Formula, Space group, Theory, Calculated density [g/cm³], Signed distance to the hull of all other phases (positive above) [meV/atom], Cohesive energy [eV per atom], Total DOS at the Fermi energy [per eV per atom]
HfNi4As2, P42/mnm, r2SCAN, 10.26, 12, 4.89, 0.84